DFT results

DFT (PBEsol) gives MgTiCuZn [F-43m, no. 216] a volume of 14.8 Å³ per atom.
r2SCAN-L gives Fe2NiSi [F-43m, no. 216] a volume of 11.2 Å³ per atom.